At the DFT-PBEsol level, Li on Al's site in wurtzite AlN [P63mc] (neutral, 2 unpaired electrons) (remark: its small supercell probably lowers the symmetry; rough, as its electronic state depends on the k-points; sensitive to a small gap between the defect's levels) shows a stretching force constant between Li and N (the nearest N) of 2.5 eV/Å², a stretching force constant between Li and N (the 2nd nearest N) of 0.8 eV/Å² and a stretching force constant between Li and N (the 3rd to 4th nearest N) of 0.6 eV/Å².